compound	system	theory	remark	result
amino-functionalized HfO2(001) (monoclinic phase, μ-NH2 coverage 3.8/nm², μ-OH coverage 3.8/nm²)	reaction C4H9S* + H* → BuSH at a full inhibitor layer of butanethiol (bound by BuSH + NH2* → C4H9S* + NH3; 3.8 per nm²), supercell area of 1.06 nm²	transition-state theory on HSE06-D3(BJ)//r2SCAN+rVV10	r2SCAN+rVV10 missed its lab check on layers' densities and losses; a lower path may exist; the slab has a lower form	forward activation energy from the Arrhenius equation at 250 °C 1.14 eV; log10 k_fwd (k_fwd in s⁻¹) at 250 °C 2.7; common logarithm of the rate coefficient for the reverse process (per second) at 250 °C 8.1
bare (111) face of platinum	reaction C4H10O3P* → C4H9O3P + H* at a full inhibitor layer of butylphosphonic acid (bound by BuPO3H2 → PC4H10O3* + ½ H2; 4.8 per nm²), supercell area of 1.67 nm²	transition-state theory on optB88-vdW//r2SCAN+rVV10	r2SCAN+rVV10 missed its lab check on layers' densities and losses; the reference surface relaxed to a lower form	forward activation energy from the Arrhenius equation at 250 °C 0.76 eV; log10 k_fwd (k_fwd in s⁻¹) at 250 °C 5.9; common logarithm of the rate coefficient for the reverse process (per second) at 250 °C 11.0
pristine (100) surface of TiN	reaction C4H7O2* → C3H7* + CO2 at a full inhibitor layer of butanoic acid (bound by nPrCOOH → C4H7O2* + ½ H2; 5.6 per nm²), supercell area of 1.78 nm²	transition-state theory on optB88-vdW//r2SCAN+rVV10	r2SCAN+rVV10 missed its lab check on layers' densities and losses; a higher saddle may lie on the way; with estimated vibrations	forward activation energy from the Arrhenius equation at 250 °C 3.00 eV; log10 k_fwd (k_fwd in s⁻¹) at 250 °C -15.6; common logarithm of the rate coefficient for the reverse process (per second) at 250 °C 6.6
bare (111) face of copper	reaction 2 PC6H6O3* → PC6H6O2* + PC6H5O3* + HO* at a full inhibitor layer of phenylphosphonic acid (bound by PhPO3H2 → PC6H6O3* + ½ H2; 4.7 per nm²), supercell area of 1.48 nm²	transition-state theory on r2SCAN+rVV10	this method missed its lab check on layers' densities and losses; with estimated vibrations	forward activation energy from the Arrhenius equation at 250 °C 2.50 eV; log10 of the forward pre-exponential factor (in s⁻¹) at 250 °C 13.6; log10 k_fwd (k_fwd in s⁻¹) at 250 °C -10.5; log10 of the forward rate per site in s⁻¹ at 250 °C, ignoring the reverse reaction -10.5